Calculated properties

* O-vacancy defect in low-density a-InGaZnO4 (5.24 g cm⁻³), 168-atom sample no. 5: HSE06 (relaxed in HSE06) + transition-state theory with r2SCAN prefactors (remark: a learned potential made the glass; not checked against measurements; the highest saddle's energy is only estimated; corrected for the glass's own relaxation) Ea of defect diffusion in charge state +2, 100–400 °C 2.11 eV, log10 of the Arrhenius prefactor of the diffusivity in cm²/s for charge +2 between 100 and 400 °C 0.2